Computed values

1. BN (space group F-43m), -1.5% uniaxial strain along [111]: TASK theoretical electronic band gap 5.35 eV; vs lab value: unstrained BN (zincblende, F-43m): band gap 6.4 eV (300 K)
2. Bi2Mg2Ca (space group P-3m1): r²SCAN theoretical electronic band gap 1.11 eV
3. Ga2In2AsP3 (space group Pmm2): PBEsol0 theoretical electronic band gap 2.10 eV
4. SnCa2Te3 (space group Immm): WC theoretical electronic band gap 1.16 eV
5. TaSiTe (space group P4/nmm): HSEsol theoretical electronic band gap 0.00 eV
6. ScAuTe2 (space group I-42d): HSEsol theoretical electronic band gap 1.70 eV
7. 2H-SiC, +2.4% biaxial (11-20) strain at constant perpendicular cell length: HSE theoretical electronic band gap 3.20 eV; vs lab value: unstrained SiC (2H, P63mc): band gap 3.2 eV
8. orthorhombic WO3 (space group Pbcn), uniaxially strained by +1% along [100]: r²SCAN theoretical electronic band gap 1.96 eV; vs lab value: WO3 (P21/c): band gap 2.6 eV (n-type)
9. C2BrNO (space group P-1), at 1.5 GPa: DD-PBE0 theoretical electronic band gap 5.96 eV
10. SnMnLi2Se4 (space group I-4), ε_biax = +3% in the (001) plane: PBEsol+U+SOC theoretical electronic band gap 1.54 eV; vs lab value: unstrained SnMnLi2Se4 (orthorhombic): band gap 2.03 eV
11. GaSb (space group R-3m), uniaxially strained by -2% along [0001]: GGA-PBEsol (remark: doubtful: the gap is so narrow that the bands may be crossed or inverted) theoretical electronic band gap 0.05 eV; vs lab value: unstrained GaSb (cubic, F-43m): band gap 0.7 eV (300 K)
12. Sr2CN2O (space group R-3m): MS1 theoretical electronic band gap 4.07 eV